Simulation summary

Crystal & Symmetry & Case & Theory & Result & expt. \\
\hline
Zn5Te4I2 & P-4m2 & - & optB86b-vdW & calculated band gap 1.35 eV & - \\
HfSiSe (hafnium silicon selenide) & No. 129 & - & r2SCAN & room-temperature resistivity 14.7 μΩ cm & - \\
Al5H5Li4Mg2 & No. 166 & - & r2SCAN+rVV10 & magnetic moment 0.00 μ_B/atom & - \\
Ta2O5 (tantala) & No. 141 & - & r2SCAN & pressure derivative of the highest zone-centre vibrational frequency 7.13 cm⁻¹ per GPa; Grüneisen constant of the highest-wavenumber vibration at the Brillouin zone centre 1.70; pressure coefficient of the highest-frequency Raman mode 7.13 cm⁻¹ per GPa; smallest zone-centre mode Grüneisen parameter γi (ω > 50 cm⁻¹) -4.92; bulk modulus B under hydrostatic conditions 238 GPa; maximum zone-center phonon frequency without the nonanalytic correction 997 1/cm & - \\
P2SeY3 & No. 71 & - & r2SCAN & D_calc 4.86 g/cm^3; decomposition energy ΔEd (compound minus competing phases) -2 meV/atom; atomization energy per atom 5.62 eV/atom; DOS(EF) 0.25 per eV per atom & - \\
NaBeSi2P & P3m1 & - & r2SCAN & static k value 14.2 & - \\
L12 TiCo3 & Pm-3m & wavelength: 633, thickness: 10 & r2SCAN & minimum ħω_p over polarizations 4.65 eV; power reflection coefficient at 633 nm 62 %; quasi-static Q_LSPR (−ε1/ε2) at 633 nm 0.00; L* 85; a* value -3; b* component in CIE L*a*b* color space 3 & - \\
Ba2P & R-3m & - & r2SCAN+rVV10, for the best-conducting or the mean polarisation & photon energy at which the imaginary part of the interband dielectric function reaches 1 (highest-conductivity polarization or polarization average) 1.42 eV; lowest plasmon resonance energy (max-conductivity or avg. polarization) 0.88 eV & - \\
CsGeI3 & R3m & - & r2SCAN+rVV10 & calculated band gap 0.83 eV & band gap 1.63 eV \\
Ba3O9Sc2W & No. 164 & - & r2SCAN+rVV10 & calculated band gap 2.87 eV & - \\
CCaF4Zr2 & No. 164 & - & r2SCAN+rVV10 & minimum ħω_p over polarizations 0.02 eV; solar absorptance αs (flat surface) 49 %; quasi-static Q_LSPR (−ε1/ε2) at 1550 nm 2.23; power reflection coefficient at 1550 nm 66 %; polarization contrast in reflectance at 1550 nm 71 points & - \\
Rb3PO4 (trirubidium phosphate) & No. 198 & - & r2SCAN & mean atomic volume 18.7 Å³/atom & - \\
AlLiO8W2 & No. 115 & - & evGW0 from r2SCAN & minimum vertical QP gap in eigenvalue-only self-consistent GW with fixed W (evGW0) 7.27 eV & - \\
Sr4NiPdCu2 & P-6m2 & - & r2SCAN & ΔHf -0.19 eV/atom & - \\
BaInRhSn2 & No. 107 & - & r2SCAN & spectrally averaged (700–1350 nm) volume-normalised absorption of a small nanosphere in water 5.3 μm² per μm³; spectrally averaged (400–700 nm) volume-normalised absorption of a small nanosphere in water 20.7 μm² per μm³ & - \\
AlNNb2 & No. 194 & - & r2SCAN & magnetic moment 0.00 μ_B/atom & - \\